First-principles data

crystal & case & theory & remark & quadrupole coupling C_Q of ¹⁷O [MHz] \\
\hline
am-InGaZnO$_4$ & O atom (bonded to 1 In, 1 Ga and 1 Zn at 1.80 to 2.13 Å), defect-free, melt-quenched sample 7 & LAK on r²SCAN geometries & such values missed their lab check; a learned potential made the glass & 3.91 \\